DFT results

Compound; Space group; Case; Method; Density of states within about 0.2 eV of the Fermi energy [states/eV per atom]; Strain energy per atom [meV atom⁻¹]; Average of the two in-plane principal stresses (tension taken as positive) [GPa]
InZn2Sb2; I4/mmm, #139; -2.4% biaxial strain parallel to (110); vdW-DF-cx; 0.367; 4.055; -1.252